* TaNbSn4 (space group I422), biaxially strained by +3% in the (110) plane: DFT-PBEsol DOS within ~0.2 eV of E_F 0.629 states/eV per atom, strain energy per atom 26.68 meV per atom, direction-averaged in-plane stress σ_ip (positive for tension) 6.054 GPa
* HfPd2In (space group P4/mmm), biaxially strained by +1.6% in the (001) plane: DFT (LDA) DOS within ~0.2 eV of E_F 0.561 states/eV per atom, average electron speed at the Fermi level 3.673 10⁵ m/s, strain energy per atom 5.494 meV per atom, direction-averaged in-plane stress σ_ip (positive for tension) 3.142 GPa
* ScMn2Ge4 (space group I4/mmm): HISS DOS within ~0.2 eV of E_F 0.370 states/eV per atom, spin polarization ratio near the Fermi energy -28.83 %, highest spin moment of any atom 4.301 μ_B
* CoSn4 (space group P4/nbm), -0.5% biaxial strain in the (001) plane: DFT-r2SCAN (remark: doubtful) DOS within ~0.2 eV of E_F 0.463 states/eV per atom
* Ta2Se3 (space group P21/m), biaxially strained by +1.5% in the (001) plane: OFR2 DOS within ~0.2 eV of E_F 0.426 states/eV per atom
* Ti5W4 (space group P-3m1): MS-PBEl DOS within ~0.2 eV of E_F 1.361 states/eV per atom
* NbAg3 (space group P4/nmm): WC DOS within ~0.2 eV of E_F 0.457 states/eV per atom
* Ru2HfGe2 (space group I4/mmm): DFT-r2SCAN DOS within ~0.2 eV of E_F 0.312 states/eV per atom
* Mn2Au4Ag3 (space group C2/m): DFT-r2SCAN DOS within ~0.2 eV of E_F 0.295 states/eV per atom, spin polarization ratio near the Fermi energy -14.14 %, highest spin moment of any atom 4.381 μ_B
* 2H-niobium disulphide, [11-20] axis strained uniaxially by -1%: optB88-vdW DOS within ~0.2 eV of E_F 0.928 states/eV per atom, strain energy per atom 0.862 meV per atom, uniaxial tensile stress (negative in compression) -1.539 GPa
* TiTaMoCo (space group Imm2): DFT (LDA) DOS within ~0.2 eV of E_F 1.340 states/eV per atom, average electron speed at the Fermi level 2.301 10⁵ m/s, highest spin moment of any atom 0.000 μ_B
* Ti2Pd3Au4 (space group C2/m): DFT-HSE06 DOS within ~0.2 eV of E_F 0.281 states/eV per atom
* mercuric sulfide (space group P3121): DFT (LDA) DOS within ~0.2 eV of E_F 0.370 states/eV per atom, relative total energy (P3221 phase taken as zero) 39.61 meV per atom
* Hf5MoCo4 (space group P4/mmm), strained +1.5% in shear between [100] and [001]: v2-sregTM DOS within ~0.2 eV of E_F 0.657 states/eV per atom, spin polarization ratio near the Fermi energy 35.69 %, highest spin moment of any atom 1.215 μ_B
* WNi7 (space group P-6m2), [1-100] axis strained uniaxially by -3%: DFT-r2SCAN DOS within ~0.2 eV of E_F 0.918 states/eV per atom, strain energy per atom 8.924 meV per atom, uniaxial tensile stress (negative in compression) -8.493 GPa
* Hg7In (space group Fm-3m): rVV10 DOS within ~0.2 eV of E_F 0.202 states/eV per atom